{"formula": "plutonium dodecaboride (PuB₁₂)", "sg": "Fm3̄m, no. 225", "xc": "DFT-r2SCAN", "magnetic moment per atom [μB per atom]": 0.3}
{"formula": "SrCo3B", "sg": "Imma", "xc": "GAM", "magnetic moment per atom [μB per atom]": 0.8}
{"formula": "PtPd₃Fe₄", "sg": "I4/mmm, no. 139", "case": "AFM, alternating (110) planes", "xc": "DFT-r2SCAN", "magnetic moment per atom [μB per atom]": 0.0}
{"formula": "CaMn₂P₂", "sg": "I4/mmm, no. 139", "case": "(001) plane strained biaxially by +1%, remaining dimensions unchanged", "xc": "DFT-r2SCAN", "magnetic moment per atom [μB per atom]": 0.6}
{"formula": "ordered Fe₃Al₀.₇₅Ga₀.₂₅", "sg": "Imm2, no. 44", "case": "FM ordering", "xc": "DFT-PBEsol", "magnetic moment per atom [μB per atom]": 1.6}
{"formula": "Fe6AlSi", "sg": "P4/mmm", "measured": "Fe3Al0.5Si0.5 (alloy, Fm-3m): saturation moment per atom = 1.18 μB (spontaneous magnetisation at 300 K, vibrating sample magnetometer)", "xc": "PBEsol+SOC", "magnetic moment per atom [μB per atom]": 1.7}
{"formula": "VRuCoNi", "sg": "Pmmm, no. 47", "case": "lattice fixed to that of VRuCoPt", "xc": "AM05", "magnetic moment per atom [μB per atom]": 0.3}
{"formula": "Fe3Ni", "sg": "P2/m", "xc": "rev-vdW-DF2", "magnetic moment per atom [μB per atom]": 2.0}
{"formula": "Ir2RhCo4Ni", "sg": "P4/mmm", "xc": "DFT-HSE06", "magnetic moment per atom [μB per atom]": 1.5}
{"formula": "Mn₂CoAl₃", "sg": "P4/mmm, no. 123", "case": "ε_biax = +1.5% in the (001) plane", "xc": "DFT-PBEsol", "magnetic moment per atom [μB per atom]": 0.7}
{"formula": "CoNiO3", "sg": "R-3", "xc": "DFT-r2SCAN", "magnetic moment per atom [μB per atom]": 0.2}
{"formula": "CoPtAl6", "sg": "R3m", "case": "on the lattice of CoNiAl6", "xc": "DFT-r2SCAN", "magnetic moment per atom [μB per atom]": 0.2}